* 1L-MoSeS/1L-MoSe2: r²SCAN+rVV10 with HSE06 band edges electron barrier from the lower sheet into the upper -0.497 eV
* 1L-MoSi2N4/1L-GaS: r²SCAN+rVV10 with HSE06 band edges electron barrier from the lower sheet into the upper -0.0589 eV
* 1L-MoSi2N4/1L-arsenene: r²SCAN+rVV10 with HSE06 band edges electron barrier from the lower sheet into the upper -0.0664 eV
* 1L-ZrSe3/1L-PdS2: r²SCAN+rVV10 with HSE06 band edges electron barrier from the lower sheet into the upper -0.619 eV
* 1L-HfS2/1L-TeO2: r²SCAN+rVV10 with HSE06 band edges electron barrier from the lower sheet into the upper -1.94 eV
* 1L-GaGeTe/1L-WTe2: r²SCAN+rVV10 with HSE06 band edges electron barrier from the lower sheet into the upper -0.127 eV
* MoSi2N4 on Cu2WS4: r²SCAN+rVV10 with HSE06 band edges electron barrier from the lower sheet into the upper 0.309 eV
* 1L-PtO2/1L-HfS3: r²SCAN+rVV10 with HSE06 band edges electron barrier from the lower sheet into the upper -0.0862 eV